At the r²SCAN level, HfZr3CN3 [Pm-3m] shows a density of states within about 0.2 eV of the Fermi energy of 0.276 states/eV per atom, a G_VRH of 170.9 GPa, a Hill-averaged Young's modulus of 421.3 GPa, an elastic tensor component C11 of 553.1 GPa, an elastic tensor component C12 of 117.6 GPa and an elastic tensor component C44 of 145.2 GPa.

At the MVS level, Ti2Ru4IrAl3 [No. 99] shows a density of states within about 0.2 eV of the Fermi energy of 0.450 states/eV per atom.

According to HSE, K2AgAuH6 [No. 139] has a formation energy of -0.12 eV/atom.

At the r2SCAN+rVV10 level, Rh3In [No. 139] shows a calculated band gap of 0.00 eV.

According to SCAN, MoVSe4 [No. 187] (constrained to the MoVS4 lattice) has a density of states within about 0.2 eV of the Fermi energy of 0.108 states/eV per atom, a spin polarisation in the vicinity of the Fermi level of -41.84 % and a maximum atom-resolved spin moment of 1.019 μ_B.

At the HSE level, TiW [Fd-3m] (remark: without LO-TO splitting) shows an ω_max(Γ) of 246 1/cm.

At the LDA level, CaFe2Al3 [No. 123] (+3.38% shear, axes [110] and [001]) shows a calculated band gap of 0.00 eV.

According to HISS, SrZn5 [P6/mmm] (remark: doubtful) has a density of states within about 0.2 eV of the Fermi energy of 0.395 states/eV per atom.